Relaxed structures from a DFT study of a Si vacancy near the interface of HfO2/SiO2 on Si0.5Ge0.5(001) strained to Si

They can include metastable forms and reference structures, such as a clean host or a free molecule. Learned potentials proposed many of the starting structures, and made any amorphous part.

A periodic cell (Ge80H8Hf66O260Si163, charge -2), relaxed in HSE06:
577
Lattice="10.8885 10.8885 0 -10.8885 10.8885 0 1.0953 -0.3708 38.3968" pbc="T T T"
O -8.067 13.592 0.015
O 2.832 13.597 0.005
O -2.593 8.077 0.069
O -2.587 18.976 0.057
Si -1.453 9.23 0.17
Si -6.887 14.707 0.193
Si 4.012 14.711 0.188
Si -1.448 20.129 0.167
Si 1.573 1.697 0.296
Si 1.946 7.026 0.263
Si -6.888 9.405 0.283
Si 4.009 9.408 0.258
Si 1.584 12.591 0.288
Si 1.948 17.92 0.263
Si -3.699 6.931 0.375
Si -3.693 17.831 0.368
Si -1.81 3.575 0.476
Si -3.438 12.662 0.465
Si 7.449 12.657 0.463
Si -1.806 14.472 0.474
Si 0.18 8.072 1.467
Si -8.102 10.943 1.545
Si 2.808 10.948 1.525
Si 0.181 18.969 1.467
Si 2.986 5.448 1.597
Ge -5.317 8.177 1.567
Ge 5.579 8.195 1.554
Si -2.451 10.889 1.591
Si 8.436 10.889 1.597
Si -5.277 13.603 1.576
Si 5.615 13.6 1.577
Si 2.995 16.342 1.591
Ge 0.038 2.753 1.699
Si -2.614 5.368 1.717
Ge 0.051 13.655 1.687
Si -2.606 16.273 1.708
Ge -9.41 9.493 2.941
Ge 1.511 9.485 2.91
Si -6.67 12.233 2.937
Si 4.225 12.235 2.94
Ge 1.513 4.157 3.001
Si -1.153 6.75 2.955
Ge 4.281 6.81 3.043
Ge -3.907 9.559 2.971
Ge 6.978 9.569 2.98
Ge 1.525 15.058 2.997
Si -1.152 17.657 2.958
Ge -1.183 1.282 3.139
Ge -6.603 6.787 3.068
Ge -1.166 12.175 3.117
Ge 6.89 14.937 3.106
Ge -3.997 14.957 3.087
Si -2.535 8.123 4.317
Si -8.013 13.587 4.33
Si 2.889 13.607 4.328
Si -2.532 19.028 4.329
Si 0.131 5.45 4.434
Si -7.994 8.201 4.379
Si 2.894 8.197 4.385
Si -5.33 10.888 4.367
Si 5.544 10.879 4.383
Si -2.554 13.603 4.428
Si 0.143 16.358 4.424
Si -2.581 2.684 4.469
Ge 5.595 5.461 4.521
Ge 0.227 10.812 4.47
Ge 0.168 21.685 4.527
Ge -5.3 5.417 4.558
Ge 1.561 1.373 5.836
Si -1.206 4.057 5.814
Ge 4.15 4.056 5.811
Ge 1.541 6.805 5.773
Ge 7.03 6.856 5.849
Si -6.64 9.53 5.792
Ge -1.243 9.466 5.797
Si 4.232 9.527 5.813
Ge -3.927 12.222 5.775
Ge 6.927 12.194 5.83
Ge 1.588 12.273 5.815
Si -1.194 14.97 5.801
Ge 1.544 17.717 5.772
Ge -3.85 6.825 5.854
Ge 9.559 9.485 5.896
Ge 4.162 14.894 5.884
Si 0.106 2.687 7.224
Si -2.529 5.392 7.238
Si 2.865 5.457 7.213
Ge 0.157 8.133 7.221
Si -5.288 8.181 7.205
Si 5.584 8.171 7.224
Si -7.959 10.885 7.213
Si -2.541 10.895 7.183
Si 2.924 10.912 7.222
Ge -5.284 13.615 7.194
Si 0.152 13.615 7.189
Si -2.514 16.323 7.212
Si 2.878 16.379 7.21
Ge 0.157 19.034 7.233
Si 8.172 10.839 7.346
Ge 5.541 13.486 7.321
Ge 1.512 4.076 8.584
Si -6.626 6.802 8.591
Si 4.233 6.788 8.565
Ge -9.348 9.548 8.623
Ge -3.871 9.525 8.591
Ge 1.558 9.52 8.585
Si -1.192 12.241 8.57
Si 9.616 12.212 8.605
Ge -6.636 12.26 8.637
Ge 6.96 14.932 8.638
Ge -3.907 14.993 8.621
Ge 1.532 15.002 8.577
Ge -1.204 6.767 8.657
Ge -1.226 17.699 8.666
Ge 6.733 9.534 8.848
Ge 4.27 12.052 8.846
Si 0.144 10.875 9.946
Si 2.934 2.801 10.001
Si 5.591 5.477 9.99
Si -7.953 8.163 9.982
Si -2.519 8.193 10.035
Ge 3.186 8.39 10.025
Ge -5.216 10.906 10.036
Si 10.969 10.862 9.983
Si 8.233 13.477 10.043
Si -2.542 13.577 9.969
Si 2.945 13.698 9.959
Si 5.59 16.333 10.004
Ge 0.21 5.441 10.088
Si 8.309 8.191 10.052
Ge 0.171 16.326 10.062
Ge 5.01 10.391 10.745
Ge 1.533 1.363 11.234
Ge 1.58 12.268 11.225
Ge -1.299 4.033 11.403
Si 4.301 4.127 11.429
Ge -3.908 6.808 11.381
Ge 6.939 6.831 11.429
Ge 1.688 6.921 11.381
Ge -6.594 9.511 11.408
Si -1.169 9.546 11.421
Ge -1.273 14.953 11.414
Si 4.296 14.992 11.444
Ge 1.58 17.738 11.433
Si 9.651 9.541 11.458
Ge 6.843 12.092 11.52
Ge -3.85 12.273 11.494
Si 3.214 11.043 12.415
Si -7.975 10.97 12.642
Ge 0.179 2.664 12.707
Ge 5.658 8.465 12.712
Ge 0.176 13.521 12.681
Si -2.546 5.504 12.813
Si 3.027 5.558 12.808
Si 0.252 8.232 12.772
Si -2.608 16.357 12.815
Si 2.984 16.4 12.811
Si 0.15 19.078 12.798
Ge -5.211 8.172 12.9
Si -2.528 10.83 12.887
Si -5.262 13.645 12.86
Si 5.666 13.669 12.887
Si 8.339 10.853 12.95
Ge 1.849 9.668 13.836
Ge 1.591 4.115 13.992
Ge -9.284 9.604 14.038
Ge 1.562 14.962 13.995
Si -1.135 6.871 14.138
Si -6.641 12.21 14.126
Si 4.291 12.242 14.137
Ge 4.346 6.985 14.242
Ge -1.102 12.151 14.22
Si -1.205 17.704 14.153
Ge -3.885 4.167 14.296
Ge 9.771 12.197 14.253
Ge -3.908 14.993 14.314
Ge 4.215 17.772 14.374
Ge -3.842 9.53 14.45
Ge 7.085 9.488 14.476
Si 2.651 2.523 15.348
Si 0.039 5.252 15.326
Si 2.667 13.406 15.345
Si 0.007 16.1 15.318
Si 0.673 11.076 15.364
Si 0.563 0.213 15.517
Si -2.154 3.02 15.474
Si -7.612 8.803 15.51
Si 3.368 8.815 15.454
Si -5.821 10.453 15.479
Si 5.129 10.475 15.478
Si -2.157 13.839 15.473
Si -5.003 5.798 15.639
Si 5.893 5.815 15.614
Si -2.597 7.854 15.744
Si 8.287 7.84 15.779
O 1.591 1.417 15.918
O -1.043 4.147 15.943
O 1.585 12.314 15.909
O -1.059 14.98 15.935
O 7.125 6.749 16.135
O -3.801 6.81 16.081
H 0.783 5.892 16.433
H 0.75 16.744 16.424
O 3.115 3.302 16.704
O 0.413 10.195 16.732
O 3.112 14.203 16.703
O -2.687 13.091 16.832
O 8.181 13.162 16.822
O 2.58 8.669 16.93
H -5.576 10.93 16.872
H 5.326 10.947 16.882
O 0.361 21.19 16.942
O 5.141 5.446 17.025
O -8.353 8.702 17.007
O 5.188 16.311 17.065
O -1.91 8.084 17.237
O -1.892 18.968 17.263
Si 1.364 9.362 17.756
Si 1.339 20.278 17.871
Si 2.64 3.387 18.24
Si 2.633 14.28 18.238
O -4.371 14.474 18.216
O -0.785 5.935 18.333
Si -2.992 13.635 18.314
Si 7.906 13.636 18.331
O 6.511 14.451 18.314
O -0.784 16.819 18.345
O 1.121 3.993 18.378
Si 5.346 4.679 18.414
O 1.113 14.879 18.375
Si -1.024 7.528 18.478
O 0.411 8.27 18.484
Si 5.346 15.555 18.461
Si -1.03 18.407 18.511
O 0.403 19.155 18.565
O -1.613 3.497 18.817
O -1.623 14.383 18.805
O 3.866 4.221 18.927
O 2 10.285 18.935
O -8.175 12.806 18.89
O 2.708 12.811 18.884
O 3.853 15.113 18.941
Si -0.327 4.507 18.952
Si -0.334 15.386 18.953
O -8.863 10.267 19.051
O -3.393 12.435 19.302
O 7.544 12.391 19.276
O -4.941 5.607 19.64
O 5.96 5.588 19.616
Si -8.774 11.671 19.844
Si 2.092 11.65 19.794
O -1.791 7.784 19.926
O -1.812 18.654 19.951
O 0.611 1.289 20.221
O 0.589 12.148 20.189
O -4.195 10.107 20.296
O 6.716 10.089 20.299
O -0.114 4.727 20.534
O -0.12 15.597 20.535
Si 7.585 11.448 20.566
Si -3.326 11.465 20.571
O -1.737 11.156 20.775
O 9.173 11.151 20.792
Si -4.48 5.203 21.135
Si -4.484 16.086 21.119
O -7.909 11.515 21.198
O 2.947 11.475 21.156
Si -0.45 1.045 21.383
O -3.035 4.556 21.416
Si -0.462 11.925 21.365
O -3.039 15.44 21.412
Si -1.648 8 21.525
Si -1.651 18.883 21.544
Hf -4.855 8.813 21.605
Hf 6.035 8.803 21.605
O -4.489 6.671 21.846
O 6.398 6.666 21.832
O -5.583 15.063 21.767
O 5.312 15.059 21.773
O 3.28 5.781 22
O -0.501 8.96 21.954
O -3.785 12.117 21.969
O 7.108 12.114 21.953
O 3.283 16.669 21.997
O -0.506 19.846 21.969
Hf -1.133 4.481 22.131
Hf -1.141 15.36 22.13
O -0.816 2.426 22.23
O -6.695 8.248 22.223
O 4.191 8.248 22.217
O -0.821 13.306 22.215
O -3.002 8.565 22.336
O -1.536 6.587 22.377
O 7.882 8.556 22.357
O -1.534 17.468 22.393
O 2.876 3.174 22.513
Si 3.917 4.391 22.525
O 1.594 7.727 22.478
O 2.878 14.056 22.484
Si 3.915 15.274 22.516
O 1.596 18.615 22.481
O 0.203 11.183 22.648
O 0.209 0.297 22.663
Si 3.053 7.21 22.701
Si 3.054 18.096 22.701
O -5.42 10.261 22.904
O 5.461 10.263 22.893
Hf -7.724 11.947 23.107
Hf 3.156 11.943 23.057
O 0.419 4.822 23.477
Hf 0.736 9.255 23.455
O 0.415 15.7 23.473
Hf 0.738 20.144 23.462
Hf -3.276 6.643 23.641
O -8.25 9.979 23.612
O 2.634 9.985 23.601
Hf -3.281 17.528 23.641
Hf 6.61 11.75 23.835
Hf -4.275 11.75 23.851
O -5.966 12.836 23.904
O 4.909 12.821 23.883
O 1.622 12.724 24.038
O 1.617 1.841 24.059
O 3.872 4.624 24.18
O -4.386 5.02 24.155
O 3.87 15.498 24.172
O -4.389 15.908 24.159
Hf -0.419 1.563 24.274
O -2.003 4.884 24.27
Hf -0.417 12.449 24.259
O -2.448 12.885 24.332
O 8.438 12.886 24.329
O -2.005 15.765 24.274
O 3.38 7.231 24.374
O -4.971 7.615 24.385
O 5.914 7.617 24.379
Hf -6.402 9.202 24.448
Hf 4.48 9.211 24.447
O 3.384 18.11 24.374
Hf 1.875 3.85 24.505
Hf 1.873 14.731 24.499
O 0.606 7.846 24.988
Hf -0.435 16.935 25.047
O 0.606 18.732 24.989
Hf -0.434 6.049 25.053
O -2.131 7.454 25.105
O -0.216 10.632 25.055
O 10.673 10.629 25.061
O -2.134 18.337 25.105
O -4.637 10.168 25.225
O 6.257 10.168 25.212
Hf 5.075 5.934 25.321
Hf -3.355 14.51 25.344
Hf 7.531 14.509 25.341
Hf 5.074 16.815 25.317
O -7.144 11.237 25.405
O 3.748 11.221 25.409
O 0.144 3.081 25.589
O 0.148 13.957 25.582
O 1.404 5.501 25.784
O 6.599 12.58 25.84
O 1.404 16.385 25.777
O -4.281 12.579 25.857
Hf -6.319 13.088 26.04
Hf 4.562 13.079 26.02
O 2.747 3.022 26.222
O 2.743 13.906 26.215
Hf 2.189 7.331 26.338
O -7.15 8.786 26.35
O -5.27 14.91 26.265
O 5.613 14.904 26.258
Hf 2.188 18.215 26.337
O 3.742 8.784 26.353
O -4.161 6.277 26.66
O 6.728 6.281 26.663
O 3.784 6.037 26.837
O -2.244 9.777 26.847
O 8.643 9.775 26.845
O 3.784 16.923 26.835
O -1.074 6.008 26.93
O -1.07 16.897 26.927
Hf -2.556 7.588 27.106
Hf 8.334 7.587 27.104
Hf -0.325 10.442 27.112
Hf 10.562 10.438 27.115
Hf -4.027 10.656 27.083
Hf 6.86 10.655 27.073
O 1.491 0.783 27.186
O -2.874 3.762 27.238
O 1.313 9.131 27.202
Hf -7.835 10.479 27.24
Hf 3.056 10.478 27.243
O 1.493 11.67 27.184
O -2.871 14.652 27.241
O 1.314 20.019 27.202
O -0.927 1.465 27.373
O -0.925 12.355 27.377
Hf 0.968 2.72 27.487
Hf 0.968 13.607 27.484
O -6.161 11.796 27.68
O 4.725 11.804 27.676
O -4.35 8.837 27.892
O 6.533 8.841 27.887
Hf -4.348 4.925 28.224
Hf -4.348 15.813 28.226
O -0.882 18.83 28.347
O 1.975 6.913 28.395
O -0.886 7.938 28.351
O 1.973 17.798 28.392
O -0.473 3.922 28.528
O -3.595 12.038 28.513
O 7.291 12.039 28.502
O -0.47 14.812 28.526
O 2.27 3.794 28.647
O 2.272 14.68 28.643
Hf -1.983 13.397 28.712
Hf 8.903 13.394 28.709
Hf 3.408 5.477 28.821
O -5.95 14.577 28.798
O 4.938 14.584 28.801
Hf 3.41 16.362 28.82
O -2.835 6.18 28.873
O -2.831 17.069 28.871
Hf -0.903 5.864 29.076
Hf -0.9 16.754 29.073
O -5.642 6.408 29.172
O 5.247 6.407 29.172
O -8.084 9.725 29.206
O 2.802 9.725 29.21
O -0.235 10.335 29.192
O 10.654 10.335 29.195
Hf 0.858 8.516 29.308
Hf 0.861 19.404 29.307
Hf -5.262 12.778 29.536
Hf 5.624 12.78 29.528
O 0.95 1.875 29.685
Hf -5.093 8.343 29.72
Hf 5.796 8.345 29.716
O 0.948 12.763 29.683
O -3.562 14.36 29.741
O 7.327 14.358 29.737
O -5.45 10.497 29.984
O 5.438 10.498 29.979
O -7.13 12.405 30.223
O 3.758 12.406 30.22
O 0.206 6.937 30.437
O 0.207 17.828 30.436
Hf 2.384 2.978 30.529
Hf 2.382 13.866 30.528
O -1.59 12.764 30.596
O 9.297 12.762 30.593
O 2.926 5.11 30.702
O -3.486 8.212 30.706
O 7.404 8.215 30.7
O 2.921 15.999 30.701
Hf -7.246 10.376 30.856
Hf 3.645 10.378 30.855
Hf 0.031 11.376 30.91
Hf 10.921 11.377 30.911
O -1.32 4.649 31.084
O -1.318 15.539 31.081
O -6.444 8.491 31.224
O 4.446 8.493 31.224
O 0.914 9.358 31.215
O 0.922 20.248 31.214
O -5.011 13.394 31.577
O 5.878 13.392 31.572
Hf -2.932 14.132 31.734
Hf 7.954 14.131 31.731
O 1.972 0.847 31.925
O 1.971 11.735 31.922
O 1.09 3.69 31.986
O 1.091 14.577 31.987
Si -0.28 4.492 32.299
Si -3.149 8.402 32.272
Si 7.742 8.404 32.267
Si -0.279 15.382 32.297
O 3.534 3.389 32.388
O -3.789 4.921 32.42
O 3.535 14.278 32.386
O -3.788 15.811 32.42
O -1.691 7.836 32.52
Hf 0.297 7.866 32.483
O -1.689 18.729 32.516
Hf 0.3 18.756 32.482
O 2.425 7.217 32.585
O -3.392 9.946 32.65
O 7.497 9.948 32.644
O -0.984 10.986 32.6
O 9.905 10.987 32.601
O 2.426 18.105 32.587
Hf 2.542 5.189 32.788
Si -6.037 13.49 32.848
Si 4.853 13.489 32.843
Hf 2.544 16.077 32.789
O 0.38 5.81 32.942
O -3.051 12.588 32.949
O 7.838 12.589 32.948
O 0.38 16.7 32.939
O -7.651 9.84 33.023
O 3.236 9.84 33.022
O -4.353 7.586 33.089
O 6.538 7.589 33.084
O -6.616 12.006 33.195
O 4.273 12.004 33.189
O 4.76 5.957 33.269
Hf -6.805 7.954 33.297
Hf 4.082 7.954 33.295
Si -2.451 11.133 33.255
Si 8.438 11.134 33.254
Si -8.124 11.361 33.318
Si 2.764 11.362 33.315
O 4.758 16.842 33.27
O -1.084 3.574 33.401
Si -4.483 5.937 33.43
Si 6.407 5.941 33.428
O -1.085 14.465 33.398
O -5.45 14.196 34.191
O 5.442 14.194 34.186
O 0.3 8.709 34.274
O 0.304 19.601 34.271
O 1.935 0.771 34.628
O 1.936 11.665 34.625
O 2.473 5.207 34.741
O 2.471 16.097 34.742
O -3.684 5.836 34.843
O -3.682 16.73 34.841
O -2.602 10.954 34.874
O 8.284 10.951 34.872
Si -0.881 3.416 35.069
O 3.443 7.614 35.142
Si -0.881 14.309 35.066
O 3.444 18.502 35.143
O 0.64 2.86 35.415
O 0.64 13.753 35.411
O -1.235 4.896 35.592
O -1.613 7.441 35.583
O -2.083 13.384 35.575
O 8.807 13.378 35.577
O -1.233 15.79 35.586
O -1.61 18.337 35.579
O 3.498 2.509 35.657
Si -0.122 8.122 35.712
O 3.499 13.403 35.652
Si -5.768 13.663 35.721
Si 5.124 13.664 35.718
Si -0.119 19.017 35.71
Si 1.971 1.924 35.782
Si -2.383 6.037 35.813
Si 2.469 6.451 35.773
O -4.676 12.441 35.822
O 6.212 12.44 35.821
Si 1.973 12.818 35.778
Si -2.38 16.932 35.809
Si 2.468 17.341 35.774
Si -3.064 12.123 35.89
Si 7.823 12.118 35.89
O 0.959 6.969 36.036
O 0.959 17.863 36.036
O -0.068 9.178 36.968
O -5.444 14.641 36.98
O 5.452 14.646 36.973
O -0.062 20.077 36.964
O 1.886 1.206 37.224
O 2.877 5.88 37.232
O 1.892 12.099 37.219
O 2.873 16.77 37.234
O -2.995 5.937 37.306
O -2.992 16.833 37.301
H -5.185 9.609 37.448
H 5.696 9.586 37.404
O -2.749 11.671 37.389
O 8.136 11.663 37.389
H -0.262 3.619 37.529
H -0.272 14.51 37.521
O -6.905 7.924 38.223
O 3.985 7.919 38.233
